DFT results

## gaseous Ru(CO)3(N2), name: tricarbonyl(dinitrogen)ruthenium
ωB97M-V//ωB97X-D3(BJ) results
remark: not checked against measurements
IP_vert: 7.86 eV
EA (vertical): 1.02 eV
adiabatic electron affinity: 1.34 eV
anion vertical detachment energy: 1.88 eV

## gaseous SiMe3(CH2Ph), name: (benzyl)trimethylsilane
PBE0-D3(BJ)//ωB97X-D3(BJ) results
remark: not checked against measurements
IP_vert: 8.19 eV
adiabatic ionization energy: 7.78 eV

## gaseous SiH2Br, name: bromosilyl radical
CCSD(T)//ωB97X-D3(BJ) results
remark: not checked against measurements
IP_vert: 8.66 eV
EA (vertical): 1.27 eV
adiabatic electron affinity: 2.01 eV
anion vertical detachment energy: 2.66 eV

## gaseous InCl2(OSiMe3), name: dichloro(trimethylsiloxo)indium
B2GP-PLYP-D3(BJ)//ωB97X-D3(BJ) results
remark: not checked against measurements
IP_vert: 10.26 eV
adiabatic ionization energy: 9.10 eV
EA (vertical): 0.92 eV
adiabatic electron affinity: 2.25 eV
anion vertical detachment energy: 3.49 eV

## gaseous SnBr3I, name: tribromoiodotin
r2SCAN-D4//ωB97X-D3(BJ) results
remark: not checked against measurements
IP_vert: 9.68 eV
adiabatic ionization energy: 9.59 eV
adiabatic electron affinity: 2.82 eV

## gaseous Mo(NtBu)2Me, name: bis(tert-butylimido)(methyl)molybdenum
PBE0-D3(BJ)//ωB97X-D3(BJ) results
remark: not checked against measurements
IP_vert: 6.81 eV
adiabatic ionization energy: 6.41 eV
EA (vertical): 0.69 eV

## gaseous CHCl, name: chloromethylene
r2SCAN-D4//ωB97X-D3(BJ) results
remark: this method's mean absolute error is over its lab check's limit; a ground state's spin is unsure
IP_vert: 9.68 eV
adiabatic electron affinity: 1.29 eV

## gaseous GaCl(AsH3), name: (arsine)chlorogallium
PBE0-D3(BJ)//ωB97X-D3(BJ) results
remark: not checked against measurements
IP_vert: 8.98 eV
adiabatic ionization energy: 8.26 eV
EA (vertical): 0.19 eV
adiabatic electron affinity: 0.33 eV
anion vertical detachment energy: 0.46 eV